Computed values

HSE predicts that Hf3Pd4Sb4 (space group Pm) has a computed band gap with spin-orbit coupling of 0.00 eV.